Simulation summary

- GeSeTh in I4/mmm: PET-MAD-S 1.6 (machine-learned potential) lowest zone-center optical phonon frequency (negative if imaginary) 67.85 1/cm
- Al2O7Zr2 in C2/m: MACE-MPA-0 (machine-learned potential) lowest zone-center optical phonon frequency (negative if imaginary) 27.43 1/cm
- trigonal Se: PET-MAD-S 1.6+D3(BJ) (machine-learned potential) (remark: doubtful: it relaxed to a cell whose proportions differ from the given one's by over 8%) lowest zone-center optical phonon frequency (negative if imaginary) 94.62 1/cm
- ordered Sn0.75Ge0.25 in P-4m2, (001) plane strained biaxially by -1.6%: GFN1-xTB (tight binding) lowest zone-center optical phonon frequency (negative if imaginary) 15.03 1/cm